DFT results

H2PO4⁻-assisted hydrolysis of the Si–N bond in SiF3-N(SiH3)2 (a silicon nitride cluster model) in aqueous solution, 1 M etchant, 3 more waters treated explicitly, associative channel
functional: LC-ωPBE-D3(BJ)/SMD//B3LYP-D4
remark: this method missed its lab check
Gibbs energy of the third intermediate relative to the separated reactants (adduct, 25 °C): -13.5 kJ/mol
Gibbs energy of the fourth transition state relative to the separated reactants (H transfer, 25 °C): 11.2 kJ/mol
Gibbs energy of the fourth intermediate relative to the separated reactants (adduct, 25 °C): 3.0 kJ/mol
Gibbs energy of the product complex relative to the separated reactants (25 °C): -35.5 kJ/mol

the aqueous cleavage of the Si-N bond of Si(NH2)2F-NHSiH3 (a cluster model of silicon nitride) by HF, 3 further explicit waters, etchant at 1 mol/L, associative path
functional: r2SCAN-D4/SMD//B3LYP-D4
remark: this method missed its lab check
Gibbs energy of the third intermediate relative to the separated reactants (adduct, 25 °C): -87.7 kJ/mol
Gibbs energy of the fourth intermediate relative to the separated reactants (adduct, 25 °C): -49.2 kJ/mol
Gibbs energy of the fifth transition state relative to the separated reactants (H transfer, 25 °C): -46.3 kJ/mol
Gibbs energy of the fifth intermediate relative to the separated reactants (adduct, 25 °C): -52.7 kJ/mol
Gibbs energy of the sixth transition state relative to the separated reactants (Si-N breaks, 25 °C): -36.5 kJ/mol
Gibbs energy of the product complex relative to the separated reactants (25 °C): -115.2 kJ/mol

aqueous cleavage of the Si-N bond of Si(NH2)3-N(SiH3)2 (a cluster model of silicon nitride) by NH2OH (by its O), 1 M etchant, 3 more waters treated explicitly, associative channel
functional: r2SCAN-D4/SMD//B3LYP-D4
remark: this method missed its lab check
Gibbs energy of the third intermediate relative to the separated reactants (adduct, 25 °C): -9.7 kJ/mol
Gibbs energy of the fourth transition state relative to the separated reactants (Si-N breaks, 25 °C): 50.7 kJ/mol
Gibbs energy of the product complex relative to the separated reactants (25 °C): -32.9 kJ/mol

cleavage of the Si–N bond of the silicon nitride cluster model Si(NH2)2(OH)-NHSiH3 by HCl in aqueous solution, 3 extra explicit H2O, [preassociated etchant] = 1 M, associative mechanism
functional: LC-ωPBE-D3(BJ)/SMD//B3LYP-D4
remark: this method missed its lab check
Gibbs energy of the third intermediate relative to the separated reactants (adduct, 25 °C): 0.3 kJ/mol
Gibbs energy of the fourth transition state relative to the separated reactants (Si-N breaks and Si-Cl breaks, 25 °C): 14.6 kJ/mol
Gibbs energy of the product complex relative to the separated reactants (25 °C): -43.8 kJ/mol

the aqueous cleavage of the Si-N bond of Si(OH)3-NHSiH3 (a cluster model of silicon nitride) by HO2⁻ (keeping its O-O bond), 3 further explicit waters, etchant at 1 mol/L, associative path
functional: DLPNO-CCSD(T)/CBS//B3LYP-D4 plus ωB97M-V/SMD solvation
remark: this method missed its lab check
Gibbs energy of the third intermediate relative to the separated reactants (adduct, 25 °C): 23.1 kJ/mol
Gibbs energy of the product complex relative to the separated reactants (25 °C): -23.5 kJ/mol

attack of HF2⁻(aq) that breaks the Hf–O bond of Hf(OH)3-OSi(OH)3 (a cluster representing hafnium silicate), with 3 extra explicit water molecules and 1 M etchant, route where the new group first attaches to the metal
functional: r2SCAN-D4/SMD//B3LYP-D4
remark: this method missed its lab check; includes the metal's uptake of water; the metal may hold too few waters; forms with a further bridge, which can be much lower, were left out
Gibbs energy of the third intermediate relative to the separated reactants (with the bond whole and a new group other than water on the metal, 25 °C): -94.6 kJ/mol
Gibbs energy of the product complex relative to the separated reactants (25 °C): -102.7 kJ/mol

wet-chemical scission of the yttrium silicate model compound Y(OH)2(H2O)–OSi(OH)3 at its Y–O bond by aqueous H2O2 along a pathway that conserves the O–O bond, with 3 extra explicit water molecules and 1 M etchant, route where the new group first attaches to the metal
functional: LC-ωPBE-D3(BJ)/SMD//B3LYP-D4
remark: this method missed its lab check; includes the metal's uptake of water; the metal may hold too few waters; forms with a further bridge, which can be much lower, were left out
Gibbs energy of the third intermediate relative to the separated reactants (with the bond whole and a new group other than water on the metal, 25 °C): -29.1 kJ/mol
Gibbs energy of the fourth transition state relative to the separated reactants (Y-O breaks, 25 °C): -5.8 kJ/mol
Gibbs energy of the product complex relative to the separated reactants (25 °C): -28.3 kJ/mol

Si–N bond cleavage by aqueous OH⁻ in the silicon nitride cluster model Si(NH2)(OH)2-NH2, 1 M etchant, 3 more waters treated explicitly, associative channel
functional: ωB97M-V/SMD//B3LYP-D4
remark: this method missed its lab check
Gibbs energy of the third intermediate relative to the separated reactants (adduct, 25 °C): 3.8 kJ/mol
Gibbs energy of the fourth transition state relative to the separated reactants (H transfer, 25 °C): 26.0 kJ/mol
Gibbs energy of the fourth intermediate relative to the separated reactants (adduct, 25 °C): 12.5 kJ/mol
Gibbs energy of the fifth intermediate relative to the separated reactants (adduct, 25 °C): 9.3 kJ/mol
Gibbs energy of the product complex relative to the separated reactants (25 °C): -48.1 kJ/mol